[r2SCAN] Cr1 Mn3 Na4 Se8 (space group R-3m, no. 166): Bader partial charge averaged over Na sites = 0.85 e, Bader partial charge averaged over Mn sites = 1.22 e, Bader partial charge averaged over Cr sites = 1.31 e, Bader partial charge averaged over Se sites = -1.05 e
[r2SCAN] La2Ir3PdAl4 (space group P-4m2): Bader partial charge averaged over La sites = 1.61 e, Bader partial charge averaged over Ir sites = -2.99 e, Bader partial charge averaged over Pd sites = -1.44 e, Bader partial charge averaged over Al sites = 1.80 e